Computed values

DFT (PBEsol) predicts that threefold N beside Nb in HfO2, 2.75 nm on 1 nm of SiO2 has a SiO2-equivalent thickness of 1.62 nm.